{"compound": "Ni2AgSi", "space_group": "P4/mmm", "method": "PBEsol", "lowest zone-center optical phonon frequency (negative if imaginary) [cm⁻¹]": 112.5}
{"compound": "La3Pt8Ni", "space_group": "#166", "system": "zirconium atom occupying a lanthanum lattice site (20-fold site), site fraction 1/12", "method": "r²SCAN+SOC", "remark": "doubtful: it includes the strain energy of another functional's geometry", "substitutional energy [eV]": 1.94}
{"compound": "Cu3Al", "space_group": "#156", "method": "r2SCAN", "lattice parameter a [angstrom]": 2.649, "lattice parameter c [angstrom]": 16.25, "crystallographic density Dx [g/cm3]": 7.319, "mean NN distance [angstrom]": 2.535, "minimum interatomic distance [angstrom]": 2.514}
{"compound": "MnAu2Sn6", "space_group": "Immm", "system": "(001) surface, 21.4 Å film", "method": "HSE06", "remark": "doubtful: it includes the strain energy of another functional's geometry", "E_surf [J/m2]": 0.52}
{"compound": "Mg3CdF8", "space_group": "#65", "method": "PBEsol", "lattice parameter a [angstrom]": 6.685, "unit cell dimension b [angstrom]": 6.769, "lattice parameter c [angstrom]": 6.350}
{"compound": "RbCuCl3", "space_group": "#140", "system": "(100)-oriented surface, 14.1 Å thick layer", "method": "BEEF-vdW", "remark": "doubtful: it includes the strain energy of another functional's geometry", "E_surf [J/m2]": 0.15}
{"compound": "MgRuO4", "space_group": "#14", "method": "PBEsol", "remark": "without LO-TO splitting", "highest Γ-point phonon frequency [cm⁻¹]": 726}
{"compound": "K2MgGeSe4", "system": "(100) surface slab, thickness ≈ 12 Å, indices referred to the ordered cell, S substituted for the outermost Se", "method": "vdW-DF", "ionization potential (IP) [eV]": 5.55}
{"compound": "half-Heusler ThRhSb", "system": "neutral thorium vacancy, 24-atom supercell", "method": "r2SCAN", "average outward displacement of the defect's nearest neighbors [angstrom]": 0.085, "largest displacement of a host atom [angstrom]": 0.085}
{"compound": "Na2SrCoO4", "space_group": "#82", "method": "PBEsol", "atomic volume [Å3/atom]": 13.1}
{"compound": "Y3Sc2In2N7", "space_group": "#44", "system": "tin atom occupying an indium lattice site (site 2 of 2), site fraction 1/4", "method": "r2SCAN", "substitutional energy [eV]": 0.73}
{"compound": "Y2HfN3", "space_group": "#164", "system": "(10-10)-oriented surface, 8.6 Å thick layer", "method": "PBEsol", "electron work function [eV]": 3.26}